DFT results

When the F_O defect in a-In-Ga-Zn-O with a cation ratio of In:Ga:Zn = 3:1:2 (site-averaged value) is calculated with r2SCAN + transition-state theory (remark: a learned potential made the glass; not checked against measurements; a lower hop is often missed; one hop doesn't show how mobile it is), the lg of the lowest-barrier F migration-hop rate in s⁻¹, charge +1, at 100 °C is -4.0, the lg of the lowest-barrier F migration-hop rate in s⁻¹, charge +1, at 250 °C is 0.7 and the lg of the lowest-barrier F migration-hop rate in s⁻¹, charge +1, at 400 °C is 3.3.
We ran DD-PBE0 + transition-state theory with r2SCAN prefactors on H_i in a-In-Si-O (In:Si = 5:1) (site-averaged value) (remark: a learned potential made the glass; not checked against measurements) and found that its order of magnitude (log10) of the per-second rate at which the proton moves to another O by its lowest-barrier hop at 100 °C, charge state +1 is 4.6, its order of magnitude (log10) of the per-second rate at which the proton moves to another O by its lowest-barrier hop at 250 °C, charge state +1 is 7.0 and its order of magnitude (log10) of the per-second rate at which the proton moves to another O by its lowest-barrier hop at 400 °C, charge state +1 is 8.4.
We ran HSE06 + transition-state theory with r2SCAN prefactors on the F_O defect in amorphous InGaZnO₄ (site-averaged value) (remark: a learned potential made the glass; not checked against measurements; a lower hop is often missed; one hop doesn't show how mobile it is) and found that its lg of the lowest-barrier F migration-hop rate in s⁻¹, charge +1, at 100 °C is -11.0, its lg of the lowest-barrier F migration-hop rate in s⁻¹, charge +1, at 250 °C is -4.0 and its lg of the lowest-barrier F migration-hop rate in s⁻¹, charge +1, at 400 °C is -0.1.
We ran HSE06 + transition-state theory with r2SCAN prefactors on a-In-Ga-Zn-O (In:Ga:Zn = 1:1:2) containing an H_i defect (site-averaged value) (remark: a learned potential made the glass; not checked against measurements; in r2SCAN it would probably ionise first at some sites) and found that its order of magnitude (log10) of the per-second rate of the lowest-barrier H hop among the metals at 100 °C, charge state -1 is 2.8.
We ran HSE06 + transition-state theory with r2SCAN prefactors on substitutional hydrogen on an oxygen site, H_O, in amorphous indium gallium zinc oxide (In:Ga:Zn = 2:1:1) (site-averaged value) (remark: a learned potential made the glass; not checked against measurements) and found that its order of magnitude (log10) of the per-second rate of the lowest-barrier H hop among the metals at 100 °C, charge state +1 is -9.5 and its order of magnitude (log10) of the per-second rate of the lowest-barrier H hop among the metals at 400 °C, charge state +1 is 0.6.
When chlorine interstitial in a-In₂O₃ (site-averaged value) is calculated with HSE06 + transition-state theory with r2SCAN prefactors (remark: a learned potential made the glass; not checked against measurements; a lower hop is often missed; one hop doesn't show how mobile it is), the lg of the lowest-barrier Cl migration-hop rate in s⁻¹, charge -1, at 100 °C is -10.7, the lg of the lowest-barrier Cl migration-hop rate in s⁻¹, charge -1, at 250 °C is -3.9 and the lg of the lowest-barrier Cl migration-hop rate in s⁻¹, charge -1, at 400 °C is -0.1.
We ran r2SCAN + transition-state theory on an O vacancy in amorphous In-Ga-Zn oxide (In:Ga:Zn = 5:1:6) (mean over sites) (remark: a learned potential made the glass; not checked against measurements; leaves out hops that are too fast for the theory, which lowers the mean) and found that its log10 of the vacancy hop rate (s⁻¹), lowest-barrier hop, charge state +2, 250 °C is 8.1 and its log10 of the vacancy hop rate (s⁻¹), lowest-barrier hop, charge state +2, 400 °C is 9.2.
When an O vacancy holding one H in amorphous In-Ga-Sn oxide (In:Ga:Sn = 1:1:1) (mean over sites) is calculated with HSE06 (relaxed in HSE06) + transition-state theory with r2SCAN prefactors (remark: a learned potential made the glass; not checked against measurements; in r2SCAN it would probably ionise first at some sites), the log10 of the rate in Hz at 100 °C for the lowest-barrier hop that takes H off a metal and into a hydroxyl, charge +1 is -2.4, the log10 of the rate in Hz at 250 °C for the lowest-barrier hop that takes H off a metal and into a hydroxyl, charge +1 is 1.9 and the log10 of the rate in Hz at 400 °C for the lowest-barrier hop that takes H off a metal and into a hydroxyl, charge +1 is 4.4.
We ran r2SCAN + transition-state theory on one H sitting in an O vacancy of amorphous In-Ge oxide having In:Ge = 5:1 (site-averaged value) (remark: a learned potential made the glass; not checked against measurements; in r2SCAN it would probably ionise first at some sites) and found that its log10 of the rate in Hz at 100 °C for the lowest-barrier hop that takes H off a metal and into a hydroxyl, charge +1 is 0.0, its log10 of the rate in Hz at 250 °C for the lowest-barrier hop that takes H off a metal and into a hydroxyl, charge +1 is 3.8 and its log10 of the rate in Hz at 400 °C for the lowest-barrier hop that takes H off a metal and into a hydroxyl, charge +1 is 5.9.
We ran HSE06 (relaxed in HSE06) + transition-state theory with r2SCAN prefactors on substitutional hydrogen on an oxygen site, H_O, in amorphous indium gallium zinc oxide (In:Ga:Zn = 3:2:1) (site-averaged value) (remark: a learned potential made the glass; not checked against measurements; in r2SCAN it would probably ionise first at some sites) and found that its order of magnitude (log10) of the per-second rate of the lowest-barrier H hop among the metals at 100 °C, charge state +1 is -7.6 and its order of magnitude (log10) of the per-second rate of the lowest-barrier H hop among the metals at 250 °C, charge state +1 is -1.6.
We ran DD-PBE0 + transition-state theory with r2SCAN prefactors on one H sitting in an O vacancy of amorphous Sn-Zn oxide having Sn:Zn = 2:1 (site-averaged value) (remark: a learned potential made the glass; not checked against measurements; in r2SCAN it would probably ionise first at some sites) and found that its log10 of the rate in Hz at 100 °C for the lowest-barrier hop that takes H off a metal and into a hydroxyl, charge +1 is -0.7, its log10 of the rate in Hz at 250 °C for the lowest-barrier hop that takes H off a metal and into a hydroxyl, charge +1 is 3.3 and its log10 of the rate in Hz at 400 °C for the lowest-barrier hop that takes H off a metal and into a hydroxyl, charge +1 is 5.5.